formula & space group & method & DOS effective mass m$_d$* of the conduction band [m_0] & effective density of states for electrons at T = 300 K [cm^-3] & energy distance from the lowest conduction band to the next [eV] & m$_h$* [m_0] & valence band DOS mass [m_0] & effective density of states at the valence band edge at 300 K [cm^-3] \\
\hline
Tl$_4$Tb$_3$YS$_8$ & #166 & r²SCAN+rVV10 & 2.3 & 8.8e+19 & 0.00 & 0.36 & 0.40 & 6.3e+18 \\
CaBiO$_2$Br & #11 & r²SCAN & 2.4 & 9.1e+19 & 0.35 & 1.6 & 2.4 & 9.4e+19 \\